First-principles data

crystal & space group & system & functional & remark & IP [eV] \\
\hline
AgInHfS3 & Cmcm & (110) surface, 3.5 Å film & DFT-r2SCAN & - & 4.7 \\
La2SnI2 & P-3m1 & sheet, 1 layer & HSEsol & - & 4.7 \\
As2 Li4 Sr1(11-20) & R-3m & slab thickness = 6.6 Å & DFT-PBEsol & - & 3.9 \\
ScTaO4 & P2/m & sheet, 1 layer & DFT-r2SCAN & - & 8.4 \\
Rb2 Se4 Sn2 Sr1(010) & C2/m & slab thickness = 8.4 Å & rev-vdW-DF2 & - & 4.1 \\
Ga3 In3 S1 Te5 & - & ultrathin sheet & r2SCAN-L & doubtful & 5.3 \\
O1 Ra1 & - & (11-20) surface slab, ~12 Å thick, outermost Ra replaced by Sr & DFT-r2SCAN & - & 2.5 \\
Pb1 Se2 Sr1(110) & P4/mmm & slab thickness = 15.4 Å & DFT-PBEsol & - & 4.3 \\
MgCdZnS3 & P63mc & (10-10) surface, 3.4 Å film & DFT-r2SCAN & - & 5.2 \\
LiO2Cl & - & S substituting for Cl in a sheet, 1 in 8 & DFT-HSE06 & doubtful & 5.2 \\
AgCdInS3 & Cm & (010) surface, 8.1 Å film & DFT (LDA) & - & 6.0 \\
S4 Te1 Zr1 & - & ultrathin sheet & DFT-r2SCAN & - & 6.2 \\
Ga2 In2 S3 Se3(100) & C2 & slab thickness = 19.0 Å & DFT-HSE06 & - & 6.3 \\
Ag1 Ba1 Bi1(100) & P4/nmm & slab thickness = 12.4 Å & DFT-HSE06 & - & 3.3 \\
Hg1 I2 Pb2 S2(010) & C2/m & slab thickness = 6.6 Å & DFT-r2SCAN & - & 5.7 \\
ordered InAs$_{0.2}$Sb$_{0.8}$(010) & Cm & slab thickness = 4.6 Å & r2SCAN+D3(BJ)-ATM & - & 5.1 \\
ordered WSe$_{0.5}$Te$_{1.5}$ & Cm & ultrathin sheet, 2 ML & MVS & doubtful & 4.6 \\
Br6 Ge2 Pb1 & C2/m & ultrathin sheet, layer count 1 & HISS & - & 7.5 \\
Ca1 O5 Se2(001) & C2/c & slab thickness = 8.0 Å & HISS & - & 7.8 \\
Ge4 S2 Se3 Sn1(11-20) & R3m & slab thickness = 7.8 Å & DFT-r2SCAN & doubtful: the cells may differ in a second way, such as a distortion that only some of them made, so their differences needn't come from the stated change & 5.0 \\
Al1 In2 N4 Sc1(100) & I-4 & slab thickness = 4.8 Å & DFT-r2SCAN & - & 4.4 \\
Ba1 Ca1 Sn1 & - & (001) surface slab, around 10 Å in thickness & DFT-HSE06 & - & 2.5 \\
CsLiCd3O4 & Cm & (010) surface, 7.5 Å film & DFT (LDA) & - & 4.9 \\
BaMgS2 & Pnma & (100) surface, 14.3 Å film & DFT-r2SCAN & - & 5.1 \\
Hf1 S1 Se1 & C2/c & ultrathin sheet, 2 ML & DFT (LDA) & - & 6.1 \\
O2 Zr1 & - & (110) surface slab, ~7 Å thick, outermost Zr replaced by W & DFT-r2SCAN & - & 5.2 \\
CaPtH4 & Immm & (100) surface, 9.6 Å film & DFT (LDA) & - & 5.3 \\
F1 O1 V1(001) & P4$_{1}$2$_{1}$2 & slab thickness = 6.1 Å & HSE12 & doubtful: this k-mesh is coarse for a metal & 5.9 \\
ordered AlAs$_{0.5}$Sb$_{0.5}$(11-20) & P3m1 & slab thickness = 10.4 Å & DFT (LDA) & - & 5.2 \\
CaV2O6 & C2/c & (001) surface, 11.1 Å film & DFT-HSE06 & - & 8.0 \\
Eu1 F1 Sb1 Zn1 & - & (100) surface slab, ~8 Å thick, outermost Sb replaced by P & DFT-r2SCAN & - & 2.4 \\
Ge6 Sn1 Te8 & R-3 & ultrathin sheet, layer count 1 & r2SCAN+rVV10 & - & 5.2 \\